Calculated properties

N on O's site next to N on O's site in rutile SnO2 (P42/mnm) (charge -1, spin 1/2, about Cs symmetry, nucleus: Sn with 5 O at 2.05 to 2.08 Å and 1 N at 2.11 Å, 2.11 Å from the atom with the most spin, mean of 2 alike) was studied in HSE, where its net spin on the atom (in its Voronoi cell) equals -0.005 electrons, its net s spin on the atom (in its PAW sphere) equals -0.007 electrons, its net p spin on the atom (in its PAW sphere) equals -0.008 electrons, its net d spin on the atom (in its PAW sphere) equals 0.002 electrons and its net f spin on the atom (in its PAW sphere) equals 0.004 electrons. Within r²SCAN on HSE06 geometries, Hf on Si's site next to O on N's site in β-Si3N4 (P63/m) (charge 0, spin 1/2, on the N site with 3 Si at a mean 1.73 Å, about Cs symmetry, nucleus: Hf with 4 N at 1.99 to 2.61 Å and 1 O at 2.08 Å, part of the defect and with the most spin) (remark: this charge is never the stable one) is found to have a net spin on the atom (in its Voronoi cell) of 0.449 electrons. Within PBEsol on HSE06 geometries, a W_Hf center in ferroelectric orthorhombic hafnia (charge +1, spin 1/2, about C1 symmetry, nucleus: Hf with 7 O at 2.02 to 2.24 Å, 3.39 Å from the atom with the most spin) (remark: the electron may be partly the host's own) is found to have a net spin on the atom (in its Voronoi cell) of 0.009 electrons. Within PBEsol on HSE06 geometries, Si on Hf's site next to a vacancy of O in HfZrO4 (Pc) (polar orthorhombic phase, Hf and Zr in alternate (001) planes, charge +1, spin 1/2, on the O site with 2 Hf and 2 Zr at a mean 2.19 Å, about C1 symmetry, nucleus: Si with 5 O at 1.72 to 1.87 Å, part of the defect, 3.79 Å from the atom with the most spin) (remark: this charge is never the stable one) is found to have a net spin on the atom (in its Voronoi cell) of 0.001 electrons. Interstitial Ta in zinc-blende GaAs (F-43m) (charge +1, spin 1, about C3v symmetry, nucleus: Ga with 4 As at 2.38 to 2.55 Å and 1 Ta at 2.69 Å, 2.69 Å from the atom with the most spin, mean of 3 alike) was studied in PBEsol on HSE06 geometries, where its net spin on the atom (in its Voronoi cell) equals 0.052 electrons. Within HSE, the (Al_La + N_O) complex in hexagonal lanthana (P-3m1, no. 164) (charge 0, spin 1/2, on the O site with 6 La at a mean 2.73 Å, about Cs symmetry, nucleus: La with 6 O at 2.38 to 2.75 Å and 1 N at 2.70 Å, 2.7 Å from the atom with the most spin, mean of 2 alike) (remark: this charge is never the stable one) is found to have a net spin on the atom (in its Voronoi cell) of -0.002 electrons and a net d spin on the atom (in its PAW sphere) of -0.003 electrons. The (Mn_Ga + Sc_Ga) complex in gallium nitride (GaN) (charge +1, spin 3/2, about Cs symmetry, nucleus: Mn with 4 N at 1.85 to 1.96 Å, part of the defect and with the most spin) was studied in HSE, where its net spin on the atom (in its Voronoi cell) equals 3.070 electrons, its net s spin on the atom (in its PAW sphere) equals 0.021 electrons, its net p spin on the atom (in its PAW sphere) equals 0.020 electrons and its net d spin on the atom (in its PAW sphere) equals 2.982 electrons. A pair made of vanadium substituting for silicon and the hydrogen interstitial in 4H-silicon carbide (4H polytype, charge +1, spin 1/2, on the quasi-cubic site of Si, about C1 symmetry, nucleus: C with 3 Si at 1.87 to 1.91 Å and 1 V at 1.89 Å, 1.89 Å from the atom with the most spin) was studied in r²SCAN on HSE06 geometries, where its net spin on the atom (in its Voronoi cell) equals -0.039 electrons. Within HSE, the (N_O + Si_Hf) complex in zircon-type hafnium silicate (charge 0, spin 1/2, about Cs symmetry, nucleus: Si with 5 O at 1.80 to 2.00 Å, 1 N at 1.93 Å and 1 Si at 2.61 Å, part of the defect, 1.93 Å from the atom with the most spin) is found to have a net spin on the atom (in its Voronoi cell) of -0.012 electrons, a net s spin on the atom (in its PAW sphere) of -0.005 electrons, a net p spin on the atom (in its PAW sphere) of -0.007 electrons and a net d spin on the atom (in its PAW sphere) of -0.001 electrons. Within PBEsol on HSE06 geometries, a Mn_Zr center in monoclinic zirconium dioxide (P21/c, no. 14) (charge -2, spin 5/2, about C1 symmetry, nucleus: Mn with 7 O at 2.09 to 2.45 Å, part of the defect and with the most spin) is found to have a net spin on the atom (in its Voronoi cell) of 4.518 electrons. Within r²SCAN on HSE06 geometries, a Li_C center in diamond (carbon) (charge -1, spin 1, about Cs symmetry, nucleus: C with 4 C at 1.53 to 1.55 Å, 2.38 Å from the atom with the most spin, mean of 4 alike) is found to have a net spin on the atom (in its Voronoi cell) of 0.036 electrons. The (Au_Si + Li_i) complex in silicon (Si) (charge 0, spin 1, about C3v symmetry, nucleus: Si with 3 Si at 2.33 Å and 1 Au at 2.36 Å, 2.36 Å from the atom with the most spin) was studied in PBEsol on HSE06 geometries (remark: the ground state is unsure), where its net spin on the atom (in its Voronoi cell) equals 0.031 electrons. Within HSE, vanadium substituting for yttrium in cubic yttria (Ia-3, no. 206) (charge -1, spin 3/2, on the Y site with 6 O at a mean 2.28 Å, about S6 symmetry, nucleus: V with 6 O at 2.27 Å, part of the defect and with the most spin) is found to have a net spin on the atom (in its Voronoi cell) of 2.772 electrons, a net s spin on the atom (in its PAW sphere) of 0.017 electrons, a net p spin on the atom (in its PAW sphere) of 0.012 electrons and a net d spin on the atom (in its PAW sphere) of 2.618 electrons. Within PBEsol on HSE06 geometries, a W_Ga center in IGZO (InGaZnO4) (P2/m, no. 10) (Ga and Zn ordered in rows, charge +1, spin 1, about Cs symmetry, nucleus: W with 5 O at 1.88 to 2.14 Å, part of the defect and with the most spin) is found to have a net spin on the atom (in its Voronoi cell) of 1.101 electrons.